Calculated properties

Calculations on ordered W0.75Mo0.25S2 (Imm2) with GFN1-xTB (tight binding) yield an electron effective mass of 0.83 m_e.
With PBE+D3, we obtain for β-NaS (+3% (11-20) biaxial strain, out-of-plane dimension fixed) an electron effective mass of 0.46 m_e.
Calculations on SnPbSr2F8 (P4mm) with DFT-LDA yield an electron effective mass of 0.64 m_e.
Calculations on TiSnS4 (P3m1) (at 0.5 GPa) with PBE+rVV10L yield an electron effective mass of 0.72 m_e.
With DFT (PBEsol), we obtain for Sr3HfZr2O9 (P4/mmm) (+2% uniaxial strain along [001], other dimensions held) an electron effective mass of 0.50 m_e.
With non-SCC DFTB+LJ (tight binding), we obtain for h-BN (P63/mmc) (+1.5% biaxial strain in the (0001) plane) an electron effective mass of 0.61 m_e.
Calculations on ordered Hf0.5Ti0.5O2 (P-42_1m) with DFT (PBE) (remark: doubtful) yield an electron effective mass of 3.47 m_e.
With r2SCAN+D3(BJ)-ATM, we obtain for AlB3N4 (Imm2) an electron effective mass of 0.74 m_e.
Calculations on BiAlSr2O6 (Fm-3m) (9 GPa) with r2SCAN meta-GGA yield an electron effective mass of 0.25 m_e.
Calculations on ordered Mg0.6Zn0.4O (R-3m) (-4.5% equibiaxial strain in (0001)) with DFT-LDA yield an electron effective mass of 0.32 m_e.
Calculations on In4AlP3As2 (R3m) (-2.4% biaxial strain in the (0001) plane, other dimensions held) with DFT (PBE) yield an electron effective mass of 0.05 m_e.
Calculations on CdZnTe2 (P3m1) with DFT-LDA yield an electron effective mass of 0.07 m_e.